Fe2O3 (iron(III) oxide) (space group R-3c), (0001) surface, 6.6 Å slab / DFT-LDA / net magnetization 0.93 μB per atom